Calculated properties

MS0 predicts that V2TaGe6 (C222) (remark: doubtful: it includes the strain energy of another functional's geometry) has a heat of formation of -0.24 eV atom⁻¹.

PET-OMat-S (machine-learned potential) gives wurtzite cadmium monosulfide a heat of formation of -0.65 eV atom⁻¹. Experiment gives it a formation enthalpy of -161.9 kJ/mol (hexagonal).

r2SCAN meta-GGA gives Hf4NbGa3 (I4/mmm) a heat of formation of -0.39 eV atom⁻¹.

r2SCAN meta-GGA gives GeSb2Te4 (I-4m2) a heat of formation of 0.01 eV atom⁻¹. In experiments on GeSb2Te4 (layered tetradymite-like, R-3m), the formation enthalpy is -79.14 kJ/mol (298 K, silver-saturated, extrapolated from 455-505 K, EMF of galvanic cells).